| Formula | Symmetry | Functional | Length of lattice vector a [Å] | Length of lattice vector b [Å] | Lattice constant c [Å] | ρ [g/cm^3] | Average nearest-neighbour interatomic distance [Å] | Mean interatomic distance between sulfur and its 3 nearest neighbouring atoms [Å] |
|---|---|---|---|---|---|---|---|---|
| GaGeS | C2/m | rev-vdW-DF2 | 6.567 | 3.811 | 11.08 | 4.262 | 2.395 | 2.404 |